Calculated properties

Calculations on ZrGa2 (P6/mmm, #191) with SOGGA (remark: doubtful) yield a mean Fermi velocity of 4.981 10⁵ m/s.
Calculations on Au3Zn (Pm-3m, #221) with HSE06 (remark: doubtful) yield a mean Fermi velocity of 13.02 10⁵ m/s.
With HSE06, we obtain for La2YCd (P4/mmm, #123) a mean Fermi velocity of 2.791 10⁵ m/s, a shear modulus (Hill average) of 23.85 GPa, a Young's modulus (Hill average) of 58.65 GPa, an elastic constant C11 of 67.17 GPa, an elastic constant C12 of 12.79 GPa and an elastic constant C13 of 26.12 GPa.
With LDA, we obtain for In2SnPb (I-4m2, #119) (under uniaxial strain of +1% in the [010] direction) (remark: doubtful) a mean Fermi velocity of 10.09 10⁵ m/s.
With LDA, we obtain for CaAuB (P-6m2, #187) (remark: doubtful) a mean Fermi velocity of 5.595 10⁵ m/s.
Calculations on IrAu3 (Pm-3m, #221) with vdW-DF-cx yield a mean Fermi velocity of 3.747 10⁵ m/s.
With rVV10, we obtain for AgAl (I41/amd, #141) (fixed AgIn cell) (remark: doubtful) a mean Fermi velocity of 9.883 10⁵ m/s.
With rVV10, we obtain for BiSbAs2 (R3m, #160) (remark: doubtful) a mean Fermi velocity of 4.897 10⁵ m/s.
With MS2, we obtain for MoGe (Pm-3m) (on the lattice of MoSi) (remark: doubtful) a mean Fermi velocity of 4.351 10⁵ m/s.
With SCAN, we obtain for TiBiS2 (P-6m2, #187) (applied [11-20]–[0001] shear of +1.8%) (remark: doubtful) a mean Fermi velocity of 7.288 10⁵ m/s.
With HISS, we obtain for hcp aluminum (P63/mmc, #194) a mean Fermi velocity of 17.02 10⁵ m/s.
With HSE06, we obtain for ZrGa2Ge (P4/mmm) (remark: doubtful) a mean Fermi velocity of 7.394 10⁵ m/s.